DFT results

## arsenopyrite-type iridium dinitride, point defect Pt(Ir), site fraction 1/12
GW (G0W0@HSE06) results
remark: doubtful
theoretical widest gap near the Fermi level: 0.679 eV
theoretical gap between filled and empty levels: 0.679 eV